{"compound": "ordered Rb0.5Na0.5AlBr4", "space_group": "R-3, rhombohedral", "method": "r²SCAN+rVV10", "effective mass of electrons in the (001) plane [m₀]": 0.35, "electron m* (∥ c) [m₀]": 0.40}
{"compound": "Ca2InSi", "space_group": "Amm2, orthorhombic", "method": "DFT (r2SCAN)", "N(EF) [per eV per atom]": 0.24}
{"compound": "FeTiV4O12", "space_group": "C2, monoclinic", "method": "r²SCAN+U", "n-type DOS effective mass [m₀]": 6.8, "Nc at 300 K [per cm³]": 4.5e+20, "gap to the next-higher conduction band in the same spin channel [eV]": 0.02, "hole density-of-states effective mass [m₀]": 19, "Nv at 300 K [per cm³]": 2.2e+21, "energy offset ΔE to the next same-spin valence band [eV]": 0.21}
{"compound": "BaPdGa", "space_group": "Pbcm, orthorhombic", "method": "DFT (r2SCAN)", "unscreened intraband plasma energy [eV]": 2.92, "minimum unscreened plasma energy over polarizations [eV]": 1.55, "ħω of the lowest plasmon [eV]": 10.26, "localised surface plasmon Q factor (−ε1/ε2) for 633 nm light": 0.27, "solar absorptance of an opaque sample [%]": 44, "T_vis of a 10 nm film [%]": 29}